First-principles data

Within r²SCAN molecular dynamics, the recoil ejection of GaH from the surface of GaN(0001), with H on three in four of the top Ga atoms (1.05 nm² cell, 0 K, one simulation of a 9.915 eV kick along the outward normal to the whole GaH unit, which is anchored by 3 Ga-N bonds and whose Ga sits 1.55 Å below the top atom) is found to have a force pulling the GaH back (at 10.3 fs) of 4.56 eV/Å, a force pulling the GaH back (at 22.3 fs) of 5.72 eV/Å, a force pulling the GaH back (at 35.8 fs) of 5.50 eV/Å, a force pulling the GaH back (at 58.3 fs) of 1.80 eV/Å and a force pulling the GaH back (at 97.3 fs) of 0.61 eV/Å.